* oxidation by aqueous HO2⁻ of the Ge–Ge bond in germanium modeled as a Ge(GeH3)2(OH)–GeH3 cluster, 3 further explicit waters, etchant at 1 mol/L, one-step oxidation: ωB97M-V/C-PCM//B3LYP-D4 (remark: this method missed its lab check) Gibbs energy of the reactant complex relative to the separated reactants (25 °C) 2.8 kJ/mol, Gibbs energy of the transition state relative to the separated reactants (2 Ge-O bonds form, Ge-Ge breaks, O-O breaks and H transfer, 25 °C) 66.0 kJ/mol, Gibbs energy of the product complex relative to the separated reactants (25 °C) -348.5 kJ/mol
* SiO2 (amorphous, surface OH: 4.1 nm⁻²), band of the Mo-Cl stretch of Cl bonded to Mo (mixed with the skeletal bend at Si bonded to four O; skeletal bend at Mo bonded to four Cl and two O; 2 modes per cell) at the reacting site before the step O-H* + O-MoCl4* → (O)2MoCl3* + HCl (earlier: MoCl5 binds at O-H and loses Cl as HCl), 1.5 nm² cell: r2SCAN+rVV10 (remark: one small patch, and a learned potential made the glass; less sure, as it couples to atoms that were held) share of the named motion in the band 41 %
* TiN(100) (clean surface), reaction [C4H9S]* + Mo(MeCp)(CO)2(NO) → [C4H9S]Mo(MeCp)(CO)(NO)* + CO (Mo(MeCp)(CO)2(NO) = dicarbonyl(methylcyclopentadienyl)(nitrosyl)molybdenum) at a full inhibitor layer of butanethiol (bound by BuSH → C4H9S* + ½ H2; 5.6 per nm²), 1.78 nm² cell: optB88-vdW//r2SCAN+rVV10 (remark: not checked against measurements; from a constrained structure, not a true saddle; the reference layer relaxed to a lower form) transition-state energy (relative to the separated reactants) 3.86 eV
* OH-terminated m-HfO2(-111) (terminal OH: 2.3 nm⁻², bridging OH: 2.3 nm⁻²), F atom (bonded to B, and to Hf of the surface; one of 2 alike) of intact adsorbed BF3, coverage 0.76 per nm²: HSE06 ΔSCF on r2SCAN+rVV10 geometries (remark: its lab check passed, but had no case like this) core-level F 1s binding energy (from the vacuum level of the adsorbate-free surface, calibrated to one measured line) 691.57 eV
* the gas-phase dissociative ionization e⁻ + Ni(PF3) → Ni⁺ + PF3 + 2 e⁻: r2SCAN-D4//ωB97X-D3(BJ) (remark: not checked against measurements) thermochemical threshold energy at 0 K 9.92 eV
* gaseous ZrCp2Cl2, name: dichlorobis(cyclopentadienyl)zirconium: ωB97X-D3(BJ) shortest Zr-C distance (center to ligand) 2.481 Å, longest Zr-C distance (center to ligand) 2.522 Å, Zr-Cl distance (center to ligand) 2.412 Å, Cl-Zr-Cl angle 100 degrees, smallest Cl-Zr-Cp angle 105 degrees, largest Cl-Zr-Cp angle 107 degrees
* bare ruthenium(0001), reaction HfCp2Me2 → C12H15Hf* + H* (by C-H scission; HfCp2Me2 = bis(cyclopentadienyl)dimethylhafnium), 1.01 nm² cell: rev-vdW-DF2//r2SCAN+rVV10 (remark: not checked against measurements) reaction energy (from the separated reactants to the adsorbed products) -1.85 eV
* the gas-phase silylation WOCl4 + SiH2Cl2 → WO(SiHCl2)Cl3 + HCl: transition-state theory with Eckart tunneling on ωB97M-V//ωB97X-D3(BJ) (ωB97X-V for some structures) (remark: not checked against measurements) log10 of the rate constant in cm³ molecule⁻¹ s⁻¹ (100 °C, high-pressure limit) -35.0, log10 of the rate constant in cm³ molecule⁻¹ s⁻¹ (200 °C, high-pressure limit) -30.6, log10 of the rate constant in cm³ molecule⁻¹ s⁻¹ (300 °C, high-pressure limit) -27.8, log10 of the rate constant in cm³ molecule⁻¹ s⁻¹ (400 °C, high-pressure limit) -25.7
* single gas-phase pair of neutral Fe and Sb atoms, lowest electronic state found, relative to the separate atoms: scalar-relativistic PBE0 (remark: not checked against measurements) interaction energy (0.3 Å apart) 8346.7 eV, interaction energy (0.35 Å apart) 5634.4 eV, interaction energy (0.4 Å apart) 3938.4 eV, interaction energy (0.45 Å apart) 2845.8 eV, interaction energy (0.5 Å apart) 2061.1 eV, interaction energy (0.6 Å apart) 1097.8 eV
* the gas-phase dissociative electron attachment e⁻ + Mo(MeCp)(CO)2(NO) → Mo(CO)2(NO) + MeCp⁻: B2GP-PLYP-D3(BJ)//ωB97X-D3(BJ) (remark: not checked against measurements; the double hybrid and the other functionals disagree; spin-contaminated) thermochemical threshold energy at 0 K 4.39 eV
* T-phase (P42/nmc) Hf0.5Zr0.5O2 (101) film with 5 layers of metal ions and vacuum on both sides, indexed on a 3.6 × 3.6 × 5.2 Å cell, Hf and Zr in alternate planes, with 1 × (3 O replaced by 2 N) on each face per 45 Å² cell: r2SCAN+rVV10 (remark: not checked against measurements; it may have no barrier to the lower form; only metastable) mean bond length of O bound to 4 cations (at the face with the lower vacuum level) 2.18 Å, mean Bader charge of O bound to 4 cations (at the face with the lower vacuum level) -1.34 e
* single gas-phase pair of neutral Tc and Bi atoms, lowest electronic state found, relative to the separate atoms: scalar-relativistic r2SCAN (remark: not checked against measurements; r2SCAN's free Tc atom has a configuration that isn't the lowest in CCSD(T); lacks spin-orbit coupling, which matters here) interaction energy (1.2 Å apart) 133.8 eV, interaction energy (1.3 Å apart) 89.23 eV, interaction energy (1.4 Å apart) 59.44 eV, interaction energy (1.5 Å apart) 39.68 eV, interaction energy (1.6 Å apart) 25.66 eV, interaction energy (1.8 Å apart) 9.591 eV
* interstitial H near the interface of SiO2 on Si0.75Ge0.25(001) strained to Si, 0.4 Å into the amorphous SiO2 from interface 1, bonded to 1 Si at charge +1, bonded to 1 Si at charge -1, Fermi level at the VBM of Si0.75Ge0.25, against H2 molecules: HSE06 hybrid DFT (remark: one site in one model; not checked against measurements) formation energy (charge +1) -0.32 eV
* (010)-oriented monoclinic HfO2 between (110)-oriented tungsten electrodes with an additional 5.6 oxygen atoms per square nanometre, W atom (bonded to 2 O at 2.13 to 2.17 Å and 8 W at 2.63 to 3.25 Å; in the electrode's outer plane) in a stack: r2SCAN meta-GGA (remark: one small model of the interface) Bader charge of W (ground state) 0.62 e
* cubic diamond (C), substitutional Ag dopant, in its lowest form at each charge: HSE06 hybrid DFT (remark: the spin is unsure) transition level above the valence band top at a hydrostatic volume change of -1.5% (+1/0) 1.467 eV, transition level above the valence band top at a hydrostatic volume change of +1.5% (+1/0) 1.426 eV, transition level above the valence band top at -2% biaxial strain in the (001) plane in the most favourable orientation (+1/0) 1.417 eV, transition level above the valence band top at +2% biaxial strain in the (001) plane in the most favourable orientation (+1/0) 1.229 eV, transition level above the valence band top at -1% strain under uniaxial stress along [110] in the most favourable orientation (+1/0) 1.469 eV, transition level above the valence band top at +1% strain under uniaxial stress along [110] in the most favourable orientation (+1/0) 1.420 eV
* wurtzite GaN with La on 8.33% of the cation sites, (0001) film at -3% biaxial strain, one quasi-random Ga44La4N48 cell: r2SCAN meta-GGA (remark: not checked against measurements) electromechanical coupling kt² 0.5 %
* a-Si2N2O, reaction Si-N + H2O → Si-OH + H-N of one molecule with one Si-N bond, at one 1.75 Å bond picked as typical, with the attacked Si bonded to 4 N, and the leaving N to 3 Si at angles of 90° and 151° to the bond: PBE0-D3(BJ) on r2SCAN+rVV10 geometries (remark: not checked against measurements; a learned potential made the glass; other bonds change too) energy of the molecule beside the bond before it reacts (relative to the free gas and the empty glass) 0.04 eV
* Bi (single atom) / free-standing pristine 1L 1H-MoS2, at the transition state for passing through: r2SCAN+rVV10 deformation energy of the sheet 8.84 eV
* amorphous phase of In-Ga-Zn-O with 2:1:1 cation stoichiometry, O atom (bonded to 2 Ga and 2 Zn; 2.93 Å from the defect) at interstitial H (charge +1; as a hydroxyl; nearest metals Zn at 2.3 Å, Zn at 2.3 Å, In at 2.6 Å, Ga at 2.8 Å and In at 3.0 Å): r2SCAN meta-GGA (remark: such values missed their lab check; a learned potential made the glass) quadrupole coupling C_Q of ¹⁷O -2.30 MHz, field-gradient asymmetry η 0.86
* diamond cubic Si, substitutional In dopant paired with a substitutional Ga dopant, charge -1, spin 1/2, about C3v symmetry, nucleus: Si with 4 Si at 2.35 to 2.36 Å, 7.94 Å from the atom with the most spin, mean of 3 alike: HSE06 hybrid DFT (remark: the isotropic part lacks core polarization) isotropic ²⁹Si hyperfine coupling a -8.51 MHz, axial ²⁹Si hyperfine coupling b (A∥ = a + 2b) -1.50 MHz
* gas-phase dissociative ionization e⁻ + Se(vinyl)Cl → SeCl + C2H3⁺ + 2 e⁻: r2SCAN-D4//ωB97X-D3(BJ) (remark: not checked against measurements) thermochemical threshold energy at 0 K 11.65 eV
* amorphous In2O3, O atom (bonded to 4 In at 2.12 to 2.24 Å), defect-free, quenched sample 3: LAK on r2SCAN geometries (remark: such values missed their lab check; a learned potential made the glass) quadrupole coupling C_Q of ¹⁷O 2.30 MHz
* amorphous phase of In-Ga-Zn-O with 1:1:2 cation stoichiometry, In atom (bonded to 5 O; 3.95 Å from the defect) at interstitial H (charge -1; as a hydroxyl; nearest metals Zn at 2.3 Å, Zn at 2.4 Å, In at 2.5 Å, Ga at 2.6 Å and Ga at 2.8 Å): LAK on r2SCAN geometries (remark: such values missed their lab check, which had only other elements; a learned potential made the glass; it may ionize in a larger cell; metals trap two of the electrons, and in HSE06 such forms are almost never as stable as charge +1; the sign means little, as η is near 1) quadrupole coupling C_Q of ¹¹⁵In -134 MHz
* surface reaction BBr3_ads → BBr2_ads + Br_ads on single-crystal Mo(321): harmonic transition-state theory on rev-vdW-DF2 (remark: this method missed its lab check on barriers; no saddle, as the path falls straight to the products; a reactant or product has no intact minimum; further bonds break past the saddle) log10 of the backward rate constant in s⁻¹ (300 °C, per site at unit coverages) 3.7
* bare platinum(111), reaction HfCl4 → HfCl3* + Cl* at a full inhibitor layer of butanethiol (bound by BuSH → C4H9S* + ½ H2; 5.4 per nm²), less one molecule per cell,, 1.67 nm² cell, gas at 10 Pa: transition-state theory on rev-vdW-DF2//r2SCAN+rVV10 (remark: not checked against measurements; from a constrained structure, not a true saddle; the inhibitors move aside, over an unknown barrier; the top may be a constrained point on the way into the layer; with estimated vibrations) log10 of the reverse rate constant in s⁻¹ (250 °C) 10.6, log10 of the forward rate per site in s⁻¹, ignoring the reverse reaction (250 °C) 3.2
* first transition state in the aqueous cleavage of the Si-O bond of Si(OH)2-O in the ring Si(OH)2O(SiH2O)3 (a cluster model of SiO2) by OH⁻, 3 further explicit waters, etchant at 1 mol/L, associative path; at this point: Si-O forms and H transfer: ωB97M-V/SMD//B3LYP-D4 Si-O Wiberg bond order (bond to the leaving group) 0.69, intrinsic atomic orbital charge on the central Si 1.88 e, intrinsic atomic orbital charge on the leaving O -1.01 e, Si-O Wiberg bond order (forming bond) 0.20
* the gas-phase ion-pair formation e⁻ + GeH3Me → GeH3⁺ + CH3⁻ + e⁻: ωB97M-V//ωB97X-D3(BJ) (remark: not checked against measurements) thermochemical threshold energy at 0 K 11.15 eV
* Pt(CH3)3(ads) on PtSi(011) (b < a < c setting) with outermost Si layer: rev-vdW-DF2 (remark: some starts fell apart, so it may be short-lived) net Bader charge on the adsorbate -0.36 e, work function change on adsorption (one adsorbate per 1.58 nm²) -0.19 eV, highest harmonic wavenumber of the adsorbate 3061 cm-1
* orthorhombic NiSi [Pnma, #62], Pd substituting for Ni: PBEsol on r2SCAN geometries (remark: not checked against measurements) solution energy (against bulk Pd and bulk Ni) 0.22 eV
* In(CH3)3 + SiH2Cl2 → In(SiHCl2)(CH3)2 + CH4 (silylation, gas phase): ωB97M-V//ωB97X-D3(BJ) (remark: not checked against measurements) activation enthalpy at 298 K (from separated reactants, singlet path) 145.8 kJ/mol
* NH2- and NH-covered beta-phase Si3N4(0001) (6.0 and 6.0 per nm², respectively), Hf atom (in C7H14HfN3; bonded to 3 N and 5 C, and to N of the surface) of the adsorbed product of the step N-Hf(C5H5)(NMe2)2* + N2H4 → N-Hf(C5H5)(NMe2)(NHNH2)* + HNMe2 (earlier: HfCp(NMe2)3 binds at N-H and loses NMe2 as HNMe2), coverage 0.67 per nm²: PBEsol ΔSCF on r2SCAN+rVV10 geometries (remark: not checked against measurements; the product may have lower forms; less sure for a transition metal in a compound) core-level Hf 4f7/2 binding-energy shift (relative to Hf bonded to 3 N and 5 C in gaseous HfCp(NMe2)3) -0.81 eV
* the reaction MoO(HCl)N* → MoON* + HCl* on Mo/N-terminated β-Mo2N(001): rev-vdW-DF2 (remark: this method puts whole depositions too far uphill) reaction energy (each species adsorbed separately) 0.11 eV